DFT results

GGA-PBEsol run on TiCo2NiSi2 (space group P2_1/m, No. 11) finished: electronic DOS in a window of about ±0.4 eV centered on the Fermi energy = 0.669 states/eV per atom, polycrystalline shear modulus in the Voigt-Reuss-Hill approximation = 80.50 GPa, Hill-averaged Young's modulus = 213.6 GPa, Voigt-Reuss-Hill Poisson ratio ν_VRH = 0.327, polycrystalline longitudinal elastic wave velocity vl = 6.836 km s⁻¹, vt (polycrystal) = 3.469 km s⁻¹
r²SCAN run on MgPtPdAg (space group Pmmm, No. 47), neutral silver-on-platinum antisite, supercell size: 32 atoms finished: electronic DOS in a window of about ±0.4 eV centered on the Fermi energy = 0.328 states/eV per atom
r²SCAN+rVV10 run on ZrCuAl2 (space group C2/m) finished: electronic DOS in a window of about ±0.4 eV centered on the Fermi energy = 0.293 states/eV per atom
r²SCAN run on W2Co3CuNi2 (space group C2, No. 5) finished: electronic DOS in a window of about ±0.4 eV centered on the Fermi energy = 0.633 states/eV per atom, excess enthalpy over a mechanical mixture of R32 W2Co3Ni3 and R32 W2Co3Cu3 = -10.43 meV/atom
LDA run on bcc Cr finished: electronic DOS in a window of about ±0.4 eV centered on the Fermi energy = 0.825 states/eV per atom
EV93 run on Mo2CuAl9 (space group P312, No. 149), neutral copper-on-molybdenum antisite (next to 9 Al and 3 Cu), supercell size: 36 atoms finished: electronic DOS in a window of about ±0.4 eV centered on the Fermi energy = 0.344 states/eV per atom
LDA run on SrMgZnAuGa2 (space group C2/m, No. 12) finished: electronic DOS in a window of about ±0.4 eV centered on the Fermi energy = 0.363 states/eV per atom
r²SCAN+SOC run on Nb4AlC3 (space group P63/mmc), Li substituting for Al, 12.5% Li finished: electronic DOS in a window of about ±0.4 eV centered on the Fermi energy = 0.259 states/eV per atom
GGA-PBEsol run on HfTi2SnS8 (space group C2/m, No. 12), arsenic dopant on a sulfur site (next to 1 Hf and 2 Ti), 1/32 substitution finished: electronic DOS in a window of about ±0.4 eV centered on the Fermi energy = 0.281 states/eV per atom
vdW-DF-cx run on CaPt2In7 (space group I4/mmm, No. 139), neutral missing indium atom (12-fold site), supercell size: 30 atoms finished: electronic DOS in a window of about ±0.4 eV centered on the Fermi energy = 0.421 states/eV per atom
r²SCAN run on Y2PtN2 (space group I4/mmm, No. 139), neutral native platinum interstitial, supercell size: 25 atoms finished: electronic DOS in a window of about ±0.4 eV centered on the Fermi energy = 0.111 states/eV per atom
HSE06 run on PtBi2 (space group P-3m1), neutral Pt interstitial, 27-atom cell finished: electronic DOS in a window of about ±0.4 eV centered on the Fermi energy = 0.467 states/eV per atom